{"compound": "TcAl6 intermetallic", "space_group": "Cmcm", "method": "r2SCAN meta-GGA", "heat of formation [eV per atom]": -0.28}
{"compound": "PdSi64", "space_group": "P-43m", "system": "interstitial Cd", "method": "r2SCAN, against HSE06's band edges", "donor level below the CBM [eV]": 0.51, "deepest defect level measured from the nearest band edge [eV]": 0.51}
{"compound": "Ta3Nb intermetallic", "space_group": "P4/mmm", "method": "r2SCAN meta-GGA", "heat of formation [eV per atom]": 0.00}
{"compound": "CuMgInTe3", "space_group": "Cm", "method": "r2SCAN+rVV10", "incompressibility [GPa]": 46}